DFT-r2SCAN predicts that Cu2AuGaSe4 in I-42m, No. 121 has a mean net atomic charge of Cu from Bader analysis of 0.49 e, a mean net atomic charge of Au from Bader analysis of 0.09 e, a mean net atomic charge of Ga from Bader analysis of 1.03 e and a mean net atomic charge of Se from Bader analysis of -0.52 e. DFT-r2SCAN predicts that Ba2Pd2Zn3 in C2/m has a mean net atomic charge of Ba from Bader analysis of 1.12 e, a mean net atomic charge of Pd from Bader analysis of -0.93 e and a mean net atomic charge of Zn from Bader analysis of -0.12 e. r2SCAN+rVV10 predicts that Pd2IrSe6 in C2/m, No. 12 has a mean net atomic charge of Pd from Bader analysis of 0.28 e, a mean net atomic charge of Ir from Bader analysis of 0.25 e and a mean net atomic charge of Se from Bader analysis of -0.13 e. r2SCAN+rVV10 gives NaLaBr4 in P2/c, No. 13 a mean net atomic charge of Na from Bader analysis of 0.88 e, a mean net atomic charge of La from Bader analysis of 2.04 e and a mean net atomic charge of Br from Bader analysis of -0.73 e. DFT-r2SCAN gives TaO2 in I41/amd, No. 141 a mean net atomic charge of Ta from Bader analysis of 2.58 e and a mean net atomic charge of O from Bader analysis of -1.29 e. r2SCAN+rVV10 gives N2S4O2 in P-1, No. 2 a mean net atomic charge of N from Bader analysis of -1.47 e, a mean net atomic charge of S from Bader analysis of 1.37 e and a mean net atomic charge of O from Bader analysis of -1.27 e. r2SCAN+U+rVV10 gives Cs2GaTiCl6 in Immm, No. 71 a mean net atomic charge of Cs from Bader analysis of 0.89 e, a mean net atomic charge of Ga from Bader analysis of 0.79 e, a mean net atomic charge of Ti from Bader analysis of 1.91 e and a mean net atomic charge of Cl from Bader analysis of -0.75 e. r2SCAN+rVV10 gives CsPrHgSe3 in Cmcm, No. 63 a mean net atomic charge of Cs from Bader analysis of 0.81 e, a mean net atomic charge of Pr from Bader analysis of 1.90 e, a mean net atomic charge of Hg from Bader analysis of 0.23 e and a mean net atomic charge of Se from Bader analysis of -0.98 e. DFT-r2SCAN gives Tb2Cr2C3 in C2/m a mean net atomic charge of Tb from Bader analysis of 1.60 e, a mean net atomic charge of Cr from Bader analysis of 0.98 e and a mean net atomic charge of C from Bader analysis of -1.72 e. r2SCAN+rVV10 predicts that Cs3Ta2OCl10 in I4/mmm, No. 139 has a mean net atomic charge of Cs from Bader analysis of 0.89 e, a mean net atomic charge of Ta from Bader analysis of 2.56 e, a mean net atomic charge of O from Bader analysis of -1.11 e and a mean net atomic charge of Cl from Bader analysis of -0.67 e. r2SCAN+rVV10 gives Cs3AgSn2Cl9 in P-3m1, No. 164 a mean net atomic charge of Cs from Bader analysis of 0.89 e, a mean net atomic charge of Ag from Bader analysis of 0.67 e, a mean net atomic charge of Sn from Bader analysis of 1.48 e and a mean net atomic charge of Cl from Bader analysis of -0.70 e. DFT-r2SCAN predicts that YMgFe in C2/m, No. 12 has a mean net atomic charge of Y from Bader analysis of 1.33 e, a mean net atomic charge of Mg from Bader analysis of 0.52 e and a mean net atomic charge of Fe from Bader analysis of -1.85 e. DFT-r2SCAN predicts that MnAuAl2 in P4/mmm, No. 123 has a mean net atomic charge of Mn from Bader analysis of 0.14 e, a mean net atomic charge of Au from Bader analysis of -2.47 e and a mean net atomic charge of Al from Bader analysis of 1.17 e. DFT-r2SCAN predicts that YbZn2P2 in P-3m1, No. 164 has a mean net atomic charge of Yb from Bader analysis of 1.47 e, a mean net atomic charge of Zn from Bader analysis of 0.62 e and a mean net atomic charge of P from Bader analysis of -1.35 e. DFT-r2SCAN predicts that Ti4GeC2S in P-6m2 has a mean net atomic charge of Ti from Bader analysis of 1.60 e, a mean net atomic charge of Ge from Bader analysis of -1.02 e, a mean net atomic charge of C from Bader analysis of -2.04 e and a mean net atomic charge of S from Bader analysis of -1.29 e. DFT-r2SCAN predicts that Y2Rh5CuSi2 in P4/mbm has a mean net atomic charge of Y from Bader analysis of 1.72 e, a mean net atomic charge of Rh from Bader analysis of -0.92 e, a mean net atomic charge of Cu from Bader analysis of 0.02 e and a mean net atomic charge of Si from Bader analysis of 0.58 e. r2SCAN+rVV10 gives Sr3InO in C2/m, No. 12 a mean net atomic charge of Sr from Bader analysis of 1.20 e, a mean net atomic charge of In from Bader analysis of -2.03 e and a mean net atomic charge of O from Bader analysis of -1.57 e. r2SCAN+rVV10 gives C14H18Cl3NO2S in P21, No. 4 a mean net atomic charge of C from Bader analysis of 0.17 e, a mean net atomic charge of H from Bader analysis of 0.05 e, a mean net atomic charge of O from Bader analysis of -1.20 e, a mean net atomic charge of N from Bader analysis of -1.37 e, a mean net atomic charge of S from Bader analysis of 0.92 e and a mean net atomic charge of Cl from Bader analysis of -0.19 e. DFT-r2SCAN gives Zr8Pd3Zn in P4/mmm, No. 123 a mean net atomic charge of Pd from Bader analysis of -1.54 e and a mean net atomic charge of Zn from Bader analysis of -1.15 e. DFT-r2SCAN predicts that CaFeRhAs2 in I-4m2, No. 119 has a mean net atomic charge of Ca from Bader analysis of 1.44 e, a mean net atomic charge of Fe from Bader analysis of 0.45 e, a mean net atomic charge of Rh from Bader analysis of -0.55 e and a mean net atomic charge of As from Bader analysis of -0.67 e. DFT-r2SCAN gives Li2Nb3Cl9 in C2/m, No. 12 a mean net atomic charge of Li from Bader analysis of 0.92 e, a mean net atomic charge of Nb from Bader analysis of 1.39 e and a mean net atomic charge of Cl from Bader analysis of -0.67 e. DFT-r2SCAN gives YNi5B2 in Immm, No. 71 a mean net atomic charge of Y from Bader analysis of 1.74 e, a mean net atomic charge of Ni from Bader analysis of -0.18 e and a mean net atomic charge of B from Bader analysis of -0.43 e. DFT-r2SCAN predicts that NbPd2 in Immm, No. 71 has a mean net atomic charge of Nb from Bader analysis of 1.23 e and a mean net atomic charge of Pd from Bader analysis of -0.62 e. DFT-r2SCAN gives Ca2CoNi3As4 in P-4m2, No. 115 a mean net atomic charge of Ca from Bader analysis of 1.41 e, a mean net atomic charge of Co from Bader analysis of 0.12 e, a mean net atomic charge of Ni from Bader analysis of -0.15 e and a mean net atomic charge of As from Bader analysis of -0.62 e. r2SCAN+rVV10 predicts that Sr4AsSe2Cl in I4/mmm, No. 139 has a mean net atomic charge of Sr from Bader analysis of 1.48 e, a mean net atomic charge of As from Bader analysis of -2.01 e, a mean net atomic charge of Se from Bader analysis of -1.52 e and a mean net atomic charge of Cl from Bader analysis of -0.90 e. DFT-r2SCAN predicts that Ba3Pd8Au in R3m, No. 160 has a mean net atomic charge of Ba from Bader analysis of 1.21 e, a mean net atomic charge of Pd from Bader analysis of -0.41 e and a mean net atomic charge of Au from Bader analysis of -0.38 e. DFT-r2SCAN gives RbNa2HgF8 in P-1, No. 2 a mean net atomic charge of Rb from Bader analysis of 0.92 e, a mean net atomic charge of Na from Bader analysis of 0.92 e, a mean net atomic charge of Hg from Bader analysis of 1.83 e and a mean net atomic charge of F from Bader analysis of -0.57 e. DFT-r2SCAN predicts that BiCuMo2O8 in P1, No. 1 has a mean net atomic charge of Bi from Bader analysis of 2.14 e, a mean net atomic charge of Cu from Bader analysis of 0.91 e, a mean net atomic charge of Mo from Bader analysis of 2.78 e and a mean net atomic charge of O from Bader analysis of -1.08 e. DFT-r2SCAN predicts that Cu2PtGa in F-43m has a mean net atomic charge of Cu from Bader analysis of 0.18 e, a mean net atomic charge of Pt from Bader analysis of -1.01 e and a mean net atomic charge of Ga from Bader analysis of 0.64 e. DFT-r2SCAN predicts that HgZnGeS4 in I-4, No. 82 has a mean net atomic charge of Hg from Bader analysis of 0.59 e, a mean net atomic charge of Zn from Bader analysis of 0.96 e, a mean net atomic charge of Ge from Bader analysis of 1.42 e and a mean net atomic charge of S from Bader analysis of -0.74 e. r2SCAN+rVV10 gives C15H16ClN3O4 in P-1, No. 2 a mean net atomic charge of C from Bader analysis of 0.19 e, a mean net atomic charge of H from Bader analysis of 0.13 e, a mean net atomic charge of O from Bader analysis of -1.05 e, a mean net atomic charge of N from Bader analysis of -1.32 e and a mean net atomic charge of Cl from Bader analysis of 3.30 e. r2SCAN+U gives SrNi2TeO6 in R3, No. 146 a mean net atomic charge of Sr from Bader analysis of 1.63 e, a mean net atomic charge of Ni from Bader analysis of 1.36 e, a mean net atomic charge of Te from Bader analysis of 3.37 e and a mean net atomic charge of O from Bader analysis of -1.28 e.